Calculated properties

Compound, Symmetry, Case, Method, Remark, Result
titanite-type CaGe2O5, C2/c, "(001) plane strained biaxially by +2%, remaining dimensions unchanged", DFT (PBEsol), -, lowest Γ-point phonon frequency excluding acoustic modes (imaginary reported as negative) 82.55 cm^-1; mean electronic dielectric constant ε_∞ 3.928; direction-averaged n(0) 1.982
niobium iridium silicide NbIrSi, F-43m, -, r2SCAN+SOC, doubtful, harmonic mean of the directional hole effective masses 0.438 m_0